Simulation summary

Crystal & Case & Method & Remark & Result \\
\hline
SiHN(C(CH3)(NCH3))(CH3) adsorbed on Sc/Si-terminated ScSi(010) (axes c < a < b) & - & rev-vdW-DF2 & this method missed its lab check; the program warned about an electronic state & formation energy referenced to gas-phase CH$_4$, NH$_3$, SiH$_4$ and H$_2$ 2.25 eV \\
H_i in a-In-Ga-Zn-O (In:Ga:Zn = 2:3:1) & charge state +1, H forms a hydroxyl on an O with two Ga neighbours (1.96, 2.09 Å) and one In (2.19 Å), nearest other O 1.7 Å from H & r²SCAN & a learned potential made the glass; this method's wavenumbers just missed their lab check & harmonic O-H stretching frequency 3214 cm-1; O–H bond length 0.989 Å; net Bader charge of H 0.64 e \\